## molybdenum tin oxide (MoSn2O6) (P4_2/mnm, No. 136)
LDA results
remark: doubtful: it includes the strain energy of another functional's geometry
formation energy: -2.01 eV/atom